DFT results

When the reaction O-H* + (O)2SiCl2* → (O)3SiCl* + HCl (later ligand exchange; following O-H* + SiCl4 → O-SiCl3* + HCl and then O-H* + O-SiCl3* → (O)2SiCl2* + HCl; the grafted Si is bonded to two O of the surface) on hydroxylated α-Al2O3(0001), with 15.3 bridging OH per nm² (1.37 nm² cell) is calculated with rev-vdW-DF2//r2SCAN+rVV10 (remark: r2SCAN+rVV10 missed its lab check on barriers), the activation barrier is 0.38 eV, the reverse barrier (from the adsorbed products) is 0.23 eV and the overall barrier (largest rise from any state to a later one, desorption included) is 0.58 eV.
We ran RPBE//r2SCAN+rVV10 on the etch step (*O)2Si(OH)2 + HF(g) + HF(g) → (*O)2SiF(OH) + HF(g) + H2O(g) (HF replacing OH, with a second HF as the proton's relay) on a-SiO₂ with 4.1 OH/nm² (1.45 nm² cell, Si site starting with 1.60, 1.63, 1.64 and 1.64 Å bonds to O) (remark: r2SCAN+rVV10 missed its lab check on barriers; a higher saddle may lie on the way; one patch of a glass that a learned potential made; one site of one small amorphous model; the surface is metastable, as it has a lower form) and found that its activation barrier (from the adsorbed state) is 1.14 eV, its transition-state energy (relative to the separated reactants) is 0.38 eV, its reverse barrier (from the adsorbed products) is 0.84 eV and its overall barrier (largest rise from any state to a later one, desorption included) is 1.14 eV.
When the reaction C3H8(g) → CH(CH3)2* + H* (dissociative adsorption; CH(CH3)2 goes to the Al atom and H to the N atom) at two bonded surface atoms (bare Al and bare N) on adsorbate-free AlN(11-20) (1.07 nm² supercell) is calculated with HSE06-D3(BJ)//r2SCAN+rVV10 (remark: r2SCAN+rVV10 missed its lab check on barriers), the activation barrier (from the adsorbed state) is 1.50 eV, the transition-state energy (relative to the separated reactants) is 0.85 eV, the reverse barrier is 1.57 eV and the overall barrier (largest rise from any state to a later one) is 1.50 eV.
We ran rev-vdW-DF2//r2SCAN+rVV10 on the reaction Ga(CH3)3(g) + H* → Ga(CH3)2* + CH4(g) (exchange with a surface group; the molecule's C atom bonds to the surface group's H atom, and the rest of the molecule stays on the surface) at a surface P atom on H-passivated GaP(001) with a 2×2 reconstruction (dimers with one H each, 1.18 nm² simulation cell) (remark: not checked against measurements) and found that its activation barrier (from the adsorbed state) is 0.88 eV, its transition-state energy (relative to the separated reactants) is 0.11 eV and its overall barrier (largest rise from any state to a later one, desorption included) is 0.88 eV.
When the etch step (*N)3Si(NH2) + HF(g) → (*N)2SiF(NH2) + *NH (HF breaking the Si-N back bond) on NH₂/NH-terminated a-Si₃N₄ (4.3 NH₂ nm⁻², 4.3 NH nm⁻²) (at the Si atom initially coordinated to four N atoms at 1.73, 1.73, 1.79 and 1.79 Å, breaking the 1.79 Å bond, 1.16 nm² supercell) is calculated with RPBE//r2SCAN+rVV10 (remark: r2SCAN+rVV10 missed its lab check on barriers; a higher saddle may lie on the way; its edge-sharing tetrahedra may be unusually reactive; one patch of a glass that a learned potential made; one site of one small amorphous model; the surface is metastable, as it has a lower form), the activation barrier (from the adsorbed state) is 1.05 eV and the transition-state energy (relative to the separated reactants) is 0.41 eV.
We ran ωB97M-V//r2SCAN+rVV10 on the reaction H* + H* → H2(g) (recombinative desorption; both atoms leave one Si atom) with both atoms from the first of two neighbouring top atoms that aren't dimerised (SiH-H and SiH-H) on H-covered Si(001)-2×1, strained by +1.5% in its plane (2.44 nm² cell) (remark: r2SCAN+rVV10 missed its lab check on barriers) and found that its activation barrier (largest rise from a minimum to a saddle) is 2.05 eV and its reverse barrier (largest rise from a minimum to a saddle) is 0.01 eV.
We ran HSE06-D3(BJ)//r2SCAN+rVV10 on the reaction O-H* + Cu(acac)2 → O-Cu(acac)* + Hacac (first ligand exchange) on hydroxylated m-HfO₂(-111), OH_t = 2.3 nm⁻² and OH_br = 2.3 nm⁻² (t = terminal, br = bridging) (1.31 nm² surface cell) (remark: r2SCAN+rVV10 missed its lab check on barriers; a higher saddle may lie on the way; a lower path may exist; crowded by its periodic images) and found that its activation barrier (from the adsorbed state) is 1.22 eV, its transition-state energy (relative to the separated reactants) is -1.38 eV and its reverse barrier (from the adsorbed products) is 0.12 eV.
We ran PBE0-D3(BJ) on r2SCAN+rVV10 geometries on the reaction Ge-Se + NH3 → Ge-NH2 + H-Se of one molecule with one Ge-Se bond in amorphous phase of GeSe (for one representative 2.4 Å Ge–Se bond, attacked Ge coordinated by 4 Se, leaving Se by 2 Ge, Ge–Se–Ge angle 98°) (remark: barely checked against measurements; a learned potential made the glass; other bonds change too; probably about 0.2 eV too low, to judge by coupled cluster on molecules; includes the molecule's move from another atom, where it may react more easily; a higher saddle may lie on the way) and found that its activation barrier (from the molecule's lowest state beside the bond) is 1.36 eV.
We ran HSE06-D3(BJ)//r2SCAN+rVV10 with a ωB97M-V cluster correction on the reaction I* + H* → HI(g) (recombinative desorption) at the two atoms of one dimer (Ge-I and Ge-H) on Ge(001)-(2×1):Cl surface, apart from the reacting sites (2.56 nm² surface cell) (remark: r2SCAN+rVV10 missed its lab check on barriers; the saddle covers only part of the step) and found that its activation barrier is 1.69 eV, its reverse barrier (from the adsorbed products) is 0.32 eV and its overall barrier (largest rise from any state to a later one, desorption included) is 2.35 eV.
We ran rev-vdW-DF2//r2SCAN+rVV10 on the reaction WF4* → WF3* + F* (further dissociation; following WF6 → WF5* + F* and then WF5* → WF4* + F*; the grafted W is bonded to five Co of the surface) on uncovered Co(0001) surface (0.84 nm² surface cell) (remark: not checked against measurements; a higher saddle may lie on the way) and found that its activation barrier is 1.20 eV and its reverse barrier is 0.16 eV.
We ran r2SCAN+rVV10 on the etch step CF3I(g) → CF3 (on 1 O) + I (on 1 Ge) (CF3I breaking its C-I bond) on GeO₂(110) (rutile, P4_2/mnm, clean surface) (1.07 nm² surface cell) (remark: not checked against measurements; sensitive to the slab's thickness) and found that its activation barrier (from the adsorbed state) is 1.70 eV, its transition-state energy (relative to the separated reactants) is 0.93 eV, its reverse barrier is 2.83 eV and its overall barrier (largest rise from any state to a later one) is 1.70 eV.
We ran ωB97M-V//r2SCAN+rVV10 on the ligand transfer F* + AlH(CH3)2 → H* + AlF(CH3)2, which hands H to a top Al atom (originally bonded to 5 F) on (01-12) surface of α-AlF₃ at its pentacoordinate site (1.92 nm² surface cell) (remark: r2SCAN+rVV10 missed its lab check on barriers; a lower path may exist; the saddle may be that of another motion) and found that its activation barrier (from the adsorbed state) is 2.12 eV, its transition-state energy (relative to the separated reactants) is -0.32 eV, its reverse barrier (from the adsorbed products) is 1.71 eV and its overall barrier (largest rise from any state to a later one, desorption included) is 2.85 eV.